Calculations on V4CoNi4 (I4/mmm) with DFT (PBEsol) yield a formation energy of -0.13 eV atom⁻¹.
Calculations on BaV3O8 (C2/m) (+2% biaxial strain in the (001) plane) with PET-OMat-S (machine-learned potential) yield an elastic strain energy of 3.443 meV/atom and an average in-plane stress (σ_xx + σ_yy)/2 (tensile > 0) of 1.696 GPa.
With HSE06+D3, we obtain for C6H16Al2Cl4N2 (P-1) (+1% uniaxial strain along [010], other dimensions held) a calculated lowest direct band-gap energy E_dir of 7.229 eV.
With AM05, we obtain for CaCoNi2Ga4 (R-3m) (+0.75% biaxial strain in the (10-10) plane) a calculated bandgap of 0.00 eV.
Calculations on Na2Li2MgZnTe4 (Cm) (+3.6% uniaxial strain along [010]) with PBE0 yield a calculated lowest direct band-gap energy E_dir of 2.503 eV.
Calculations on Cs2GeCl3Br (I4mm) with EV93 yield an electron effective mass m* of 0.30 mₑ.
Calculations on MgGa2SiAs4 (Ama2) with hybrid DFT (HSE06) yield a formation energy of -0.39 eV atom⁻¹.
With DFT (r2SCAN), we obtain for MgPb3Se2Te2 (R3m) (-1% biaxial strain in the (10-10) plane) an electron effective mass m* of 0.23 mₑ.